Relaxed structures from a DFT study of pyridine adsorbed on 4H-SiC(000-1), with one H on each top C atom

They can include metastable forms and reference structures, such as a clean host or a free molecule. Learned potentials proposed many of the starting structures, and made any amorphous part.

A slab (C53H29NSi48), relaxed in r2SCAN+rVV10 with the first 36 atoms held:
131
Lattice="10.6518 0 0 -5.3259 9.2248 0 0 0 32" pbc="T T F"
H 0 0 5
H 5.326 0 5
H 2.663 1.537 5
H 7.989 1.537 5
H 0 3.075 5
H 5.326 3.075 5
H -2.663 4.612 5
H 2.663 4.612 5
H 0 6.15 5
H 5.326 6.15 5
H -2.663 7.687 5
H 2.663 7.687 5
Si 0 0 6.491
Si 5.326 0 6.491
Si 2.663 1.537 6.491
Si 7.989 1.537 6.491
Si 0 3.075 6.491
Si 5.326 3.075 6.491
Si -2.663 4.612 6.491
Si 2.663 4.612 6.491
Si 0 6.15 6.491
Si 5.326 6.15 6.491
Si -2.663 7.687 6.491
Si 2.663 7.687 6.491
C 3.551 0 7.114
C 8.877 0 7.114
C 0.888 1.537 7.114
C 6.213 1.537 7.114
C -1.775 3.075 7.114
C 3.551 3.075 7.114
C 0.888 4.612 7.114
C 6.213 4.612 7.114
C -1.775 6.15 7.114
C 3.551 6.15 7.114
C -4.438 7.687 7.114
C 0.888 7.687 7.114
Si 3.551 0 9.005
Si 8.877 0 9.005
Si 0.888 1.537 9.005
Si 6.214 1.537 9.005
Si -1.775 3.075 9.005
Si 3.551 3.075 9.005
Si 0.888 4.612 9.005
Si 6.214 4.612 9.005
Si -1.775 6.15 9.005
Si 3.551 6.15 9.005
Si -4.438 7.687 9.005
Si 0.888 7.687 9.005
C 0 -0.001 9.639
C 5.326 0 9.64
C 2.664 1.537 9.639
C 7.989 1.537 9.639
C 0 3.075 9.639
C 5.326 3.075 9.64
C -2.663 4.612 9.639
C 2.663 4.612 9.639
C 0 6.15 9.639
C 5.326 6.15 9.64
C -2.663 7.687 9.64
C 2.663 7.687 9.64
Si 0 0 11.523
Si 5.326 -0.001 11.523
Si 2.664 1.537 11.523
Si 7.989 1.537 11.523
Si 0 3.075 11.522
Si 5.327 3.075 11.524
Si -2.662 4.612 11.523
Si 2.663 4.612 11.523
Si 0 6.149 11.523
Si 5.327 6.15 11.523
Si -2.663 7.687 11.523
Si 2.663 7.687 11.524
C 1.776 0 12.154
C 7.101 0 12.154
C -0.888 1.536 12.151
C 4.439 1.537 12.154
C 1.777 3.075 12.151
C 7.102 3.075 12.155
C -0.888 4.613 12.151
C 4.439 4.612 12.154
C -3.55 6.15 12.154
C 1.776 6.149 12.155
C -0.887 7.687 12.154
C 4.439 7.687 12.154
Si 1.776 -0.001 14.045
Si 7.101 0 14.044
Si -0.886 1.538 14.042
Si 4.439 1.537 14.045
Si 1.774 3.075 14.042
Si 7.103 3.076 14.047
Si -0.887 4.612 14.043
Si 4.439 4.612 14.045
Si -3.549 6.149 14.045
Si 1.773 6.149 14.046
Si -0.887 7.685 14.045
Si 4.439 7.687 14.045
C 0 0 14.641
C 5.326 -0.001 14.642
C 2.663 1.538 14.641
C 7.99 1.537 14.641
C 0 3.075 14.629
C 5.327 3.075 14.642
C -2.662 4.613 14.642
C 2.663 4.612 14.641
C -0.001 6.149 14.642
C 5.327 6.149 14.642
C -2.663 7.687 14.642
C 2.663 7.687 14.642
H 0 0.004 15.742
H 2.661 1.541 15.742
H 7.994 1.537 15.742
H 0 3.075 15.727
H 5.327 3.075 15.744
H -2.645 4.622 15.743
H 2.661 4.608 15.742
H -0.017 6.14 15.743
H 5.329 6.149 15.743
H -2.659 7.681 15.743
H 2.662 7.688 15.744
H 0 9.222 15.743
C -1.342 3.079 18.105
H 8.224 3.098 18.064
N -0.734 4.266 18.072
C 0.6 4.267 18.112
H 1.078 5.242 18.078
H 9.435 0.934 18.191
C -0.665 1.867 18.177
C 0.722 1.885 18.217
C 1.37 3.112 18.184
H 2.451 3.177 18.205
H 1.287 0.961 18.264

A slab (C53H29NSi48), relaxed in r2SCAN+rVV10 with the first 36 atoms held:
131
Lattice="10.6518 0 0 -5.3259 9.2248 0 0 0 32" pbc="T T F"
H 0 0 5
H 5.326 0 5
H 2.663 1.537 5
H 7.989 1.537 5
H 0 3.075 5
H 5.326 3.075 5
H -2.663 4.612 5
H 2.663 4.612 5
H 0 6.15 5
H 5.326 6.15 5
H -2.663 7.687 5
H 2.663 7.687 5
Si 0 0 6.491
Si 5.326 0 6.491
Si 2.663 1.537 6.491
Si 7.989 1.537 6.491
Si 0 3.075 6.491
Si 5.326 3.075 6.491
Si -2.663 4.612 6.491
Si 2.663 4.612 6.491
Si 0 6.15 6.491
Si 5.326 6.15 6.491
Si -2.663 7.687 6.491
Si 2.663 7.687 6.491
C 3.551 0 7.114
C 8.877 0 7.114
C 0.888 1.537 7.114
C 6.213 1.537 7.114
C -1.775 3.075 7.114
C 3.551 3.075 7.114
C 0.888 4.612 7.114
C 6.213 4.612 7.114
C -1.775 6.15 7.114
C 3.551 6.15 7.114
C -4.438 7.687 7.114
C 0.888 7.687 7.114
Si 3.551 0 9.005
Si 8.877 0 9.005
Si 0.888 1.537 9.005
Si 6.214 1.537 9.005
Si -1.775 3.075 9.005
Si 3.551 3.075 9.005
Si 0.888 4.612 9.005
Si 6.213 4.612 9.005
Si -1.775 6.15 9.005
Si 3.551 6.15 9.005
Si -4.438 7.687 9.005
Si 0.888 7.687 9.005
C 0 0 9.64
C 5.326 0 9.639
C 2.663 1.537 9.64
C 7.989 1.537 9.639
C 0 3.074 9.639
C 5.326 3.075 9.64
C -2.663 4.612 9.639
C 2.663 4.612 9.639
C 0 6.15 9.639
C 5.326 6.149 9.64
C -2.663 7.687 9.639
C 2.663 7.687 9.639
Si 0 0 11.523
Si 5.326 0 11.522
Si 2.663 1.538 11.523
Si 7.989 1.537 11.523
Si 0 3.075 11.522
Si 5.326 3.075 11.523
Si -2.663 4.612 11.522
Si 2.663 4.612 11.523
Si 0 6.149 11.522
Si 5.326 6.149 11.523
Si -2.663 7.687 11.523
Si 2.663 7.687 11.522
C 1.775 0 12.154
C 7.101 -0.001 12.154
C -0.888 1.537 12.153
C 4.438 1.537 12.154
C 1.775 3.075 12.154
C 7.101 3.074 12.153
C -0.888 4.611 12.15
C 4.438 4.612 12.154
C -3.55 6.149 12.154
C 1.776 6.149 12.151
C -0.888 7.688 12.151
C 4.438 7.687 12.154
Si 1.775 -0.001 14.044
Si 7.101 0 14.045
Si -0.888 1.538 14.044
Si 4.438 1.537 14.044
Si 1.773 3.075 14.046
Si 7.103 3.075 14.044
Si -0.888 4.612 14.042
Si 4.438 4.612 14.044
Si -3.549 6.147 14.046
Si 1.774 6.149 14.041
Si -0.887 7.685 14.041
Si 4.438 7.687 14.044
C 0 0 14.641
C 2.663 1.537 14.642
C 7.989 1.537 14.641
C -0.002 3.075 14.64
C 5.326 3.074 14.641
C -2.662 4.611 14.641
C 2.663 4.612 14.64
C 0 6.149 14.629
C 5.326 6.149 14.642
C -2.663 7.687 14.64
C 2.663 7.686 14.641
C -0.001 9.224 14.641
H -0.001 0.002 15.743
H 2.662 1.536 15.744
H 7.992 1.544 15.743
H -0.019 3.082 15.741
H 5.329 3.075 15.743
H -2.646 4.6 15.742
H 2.66 4.616 15.741
H 0 6.149 15.726
H 5.326 6.148 15.744
H -2.659 7.687 15.741
H 2.66 7.683 15.742
H -0.001 9.22 15.742
N -0.785 4.912 18.047
H -2.473 6.089 18.036
H 1.021 3.925 18.058
C 0.548 4.903 18.098
C -1.388 6.102 18.086
H 2.404 5.981 18.218
C 1.324 6.053 18.188
C -0.704 7.309 18.176
C 0.682 7.283 18.228
H -1.25 8.245 18.195
H 1.252 8.203 18.289

A slab (C53H29NSi48), relaxed in r2SCAN+rVV10 with the first 36 atoms held:
131
Lattice="10.6518 0 0 -5.3259 9.2248 0 0 0 32" pbc="T T F"
H 0 0 5
H 5.326 0 5
H 2.663 1.537 5
H 7.989 1.537 5
H 0 3.075 5
H 5.326 3.075 5
H -2.663 4.612 5
H 2.663 4.612 5
H 0 6.15 5
H 5.326 6.15 5
H -2.663 7.687 5
H 2.663 7.687 5
Si 0 0 6.491
Si 5.326 0 6.491
Si 2.663 1.537 6.491
Si 7.989 1.537 6.491
Si 0 3.075 6.491
Si 5.326 3.075 6.491
Si -2.663 4.612 6.491
Si 2.663 4.612 6.491
Si 0 6.15 6.491
Si 5.326 6.15 6.491
Si -2.663 7.687 6.491
Si 2.663 7.687 6.491
C 3.551 0 7.114
C 8.877 0 7.114
C 0.888 1.537 7.114
C 6.213 1.537 7.114
C -1.775 3.075 7.114
C 3.551 3.075 7.114
C 0.888 4.612 7.114
C 6.213 4.612 7.114
C -1.775 6.15 7.114
C 3.551 6.15 7.114
C -4.438 7.687 7.114
C 0.888 7.687 7.114
Si 3.551 0 9.005
Si 8.877 0 9.005
Si 0.888 1.537 9.005
Si 6.214 1.537 9.005
Si -1.775 3.075 9.005
Si 3.551 3.075 9.005
Si 0.888 4.612 9.005
Si 6.214 4.612 9.005
Si -1.775 6.15 9.005
Si 3.551 6.15 9.005
Si -4.438 7.687 9.005
Si 0.888 7.687 9.005
C 0 0 9.64
C 5.326 0 9.64
C 2.663 1.537 9.64
C 7.989 1.537 9.639
C 0 3.075 9.639
C 5.326 3.075 9.639
C -2.663 4.612 9.639
C 2.663 4.612 9.639
C 0 6.15 9.639
C 5.326 6.15 9.639
C -2.663 7.688 9.639
C 2.663 7.687 9.64
Si 0 0 11.523
Si 5.326 0 11.523
Si 2.664 1.537 11.523
Si 7.989 1.537 11.522
Si 0.001 3.075 11.522
Si 5.326 3.075 11.522
Si -2.663 4.612 11.522
Si 2.664 4.612 11.523
Si 0.001 6.15 11.522
Si 5.326 6.15 11.522
Si -2.663 7.687 11.522
Si 2.664 7.687 11.523
C 1.776 0 12.154
C 7.101 0 12.154
C -0.887 1.537 12.153
C 4.439 1.537 12.154
C 1.776 3.075 12.154
C 7.101 3.074 12.151
C -0.886 4.612 12.151
C 4.439 4.612 12.152
C 1.776 6.15 12.154
C -3.551 6.151 12.151
C -0.887 7.687 12.154
C 4.439 7.687 12.154
Si 1.776 0 14.044
Si 7.102 0 14.044
Si -0.888 1.538 14.044
Si 4.439 1.539 14.046
Si 1.776 3.075 14.044
Si 7.1 3.076 14.043
Si -0.889 4.612 14.041
Si 4.44 4.612 14.043
Si 1.776 6.149 14.044
Si 7.1 6.148 14.042
Si -0.888 7.687 14.044
Si 4.439 7.685 14.046
C 0 0 14.642
C 5.326 0 14.642
C 2.663 1.537 14.642
C 7.989 1.538 14.64
C 0 3.075 14.64
C 5.327 3.076 14.641
C -2.662 4.612 14.629
C 2.664 4.612 14.641
C 0 6.149 14.64
C 5.327 6.149 14.641
C -2.663 7.687 14.64
C 2.663 7.687 14.642
H 0.001 0 15.743
H 5.327 0 15.744
H 2.664 1.54 15.743
H 7.988 1.54 15.741
H -0.002 3.078 15.741
H 5.327 3.094 15.742
H -2.663 4.613 15.727
H 2.672 4.612 15.742
H -0.003 6.147 15.741
H 5.327 6.131 15.742
H -2.664 7.683 15.741
H 2.664 7.685 15.743
H 6.735 2.528 18.076
C 7.297 3.458 18.11
N 6.575 4.58 18.078
C 7.244 5.734 18.11
H 6.64 6.637 18.078
H -1.436 2.491 18.188
C -1.966 3.436 18.174
C -1.285 4.645 18.206
H -0.202 4.67 18.247
C -2.022 5.821 18.174
H -1.536 6.789 18.189

A slab (C53H29NSi48), relaxed in r2SCAN+rVV10 with the first 36 atoms held:
131
Lattice="10.6518 0 0 -5.3259 9.2248 0 0 0 32" pbc="T T F"
H 0 0 5
H 5.326 0 5
H 2.663 1.537 5
H 7.989 1.537 5
H 0 3.075 5
H 5.326 3.075 5
H -2.663 4.612 5
H 2.663 4.612 5
H 0 6.15 5
H 5.326 6.15 5
H -2.663 7.687 5
H 2.663 7.687 5
Si 0 0 6.491
Si 5.326 0 6.491
Si 2.663 1.537 6.491
Si 7.989 1.537 6.491
Si 0 3.075 6.491
Si 5.326 3.075 6.491
Si -2.663 4.612 6.491
Si 2.663 4.612 6.491
Si 0 6.15 6.491
Si 5.326 6.15 6.491
Si -2.663 7.687 6.491
Si 2.663 7.687 6.491
C 3.551 0 7.114
C 8.877 0 7.114
C 0.888 1.537 7.114
C 6.213 1.537 7.114
C -1.775 3.075 7.114
C 3.551 3.075 7.114
C 0.888 4.612 7.114
C 6.213 4.612 7.114
C -1.775 6.15 7.114
C 3.551 6.15 7.114
C -4.438 7.687 7.114
C 0.888 7.687 7.114
Si 3.551 0 9.005
Si 8.877 0 9.005
Si 0.888 1.537 9.005
Si 6.214 1.537 9.005
Si -1.775 3.075 9.005
Si 3.551 3.075 9.005
Si 0.888 4.612 9.005
Si 6.214 4.612 9.005
Si -1.775 6.15 9.005
Si 3.551 6.15 9.005
Si -4.438 7.687 9.005
Si 0.888 7.687 9.005
C 0 0 9.639
C 5.326 0 9.639
C 2.663 1.537 9.64
C 7.989 1.537 9.639
C 0 3.075 9.639
C 5.326 3.075 9.639
C -2.663 4.613 9.639
C 2.663 4.612 9.64
C 0 6.15 9.64
C 5.326 6.15 9.64
C -2.663 7.687 9.64
C 2.663 7.687 9.639
Si 0 0 11.522
Si 5.326 0 11.523
Si 2.664 1.537 11.523
Si 7.989 1.538 11.522
Si 0 3.075 11.523
Si 5.326 3.075 11.522
Si -2.663 4.612 11.523
Si 2.663 4.612 11.523
Si 0 6.149 11.523
Si 5.326 6.15 11.523
Si -2.663 7.687 11.523
Si 2.663 7.687 11.522
C 1.776 0 12.154
C 7.101 -0.001 12.151
C -0.886 1.537 12.151
C 4.439 1.538 12.154
C 1.776 3.075 12.153
C 7.101 3.075 12.15
C -0.888 4.612 12.154
C 4.438 4.613 12.153
C 1.775 6.15 12.154
C -3.55 6.15 12.153
C -0.888 7.687 12.154
C 4.438 7.687 12.154
Si 1.775 0 14.044
Si 7.102 0.002 14.041
Si 4.44 1.539 14.046
Si 9.763 1.538 14.041
Si 1.776 3.075 14.044
Si 7.102 3.076 14.042
Si -0.89 4.612 14.046
Si 4.44 4.612 14.044
Si -3.55 6.148 14.045
Si 1.776 6.15 14.044
Si -0.888 7.687 14.044
Si 4.439 7.687 14.045
C 0 0 14.64
C 5.326 0 14.64
C 2.663 1.538 14.642
C 7.989 1.538 14.629
C 0.001 3.074 14.64
C 5.327 3.076 14.64
C -2.664 4.612 14.642
C 2.664 4.612 14.641
C 0 6.15 14.642
C 5.326 6.15 14.642
C -2.663 7.687 14.642
C 2.663 7.688 14.64
H 5.331 0.001 15.741
H 10.648 0.002 15.742
H 2.663 1.538 15.744
H 7.989 1.538 15.726
H -0.001 3.07 15.741
H 5.342 3.086 15.741
H 2.666 4.612 15.743
H 7.971 4.602 15.742
H 5.33 6.144 15.743
H -0.001 6.15 15.744
H -2.664 7.684 15.743
H 2.661 7.692 15.742
C 6.661 1.706 18.112
H 5.58 1.819 18.078
C 8.699 2.72 18.098
N 7.37 2.835 18.065
H -1.392 3.65 18.052
C 8.614 0.337 18.224
C 7.23 0.44 18.192
H -0.203 1.475 18.191
C 9.366 1.503 18.176
H 1.274 8.784 18.219
H 3.772 8.594 18.277
